{"formula": "LiNpCu2P2", "sg": "P-3m1", "xc": "r²SCAN", "shear modulus [GPa]": 59, "Young's modulus [GPa]": 147}